First-principles data

Within r2SCAN, Ba2Tl2O5 (Ima2) (+2.4% biaxial strain in the (001) plane) is found to have a lowest optical phonon at the zone centre (negative if imaginary) of -347.8 cm⁻¹.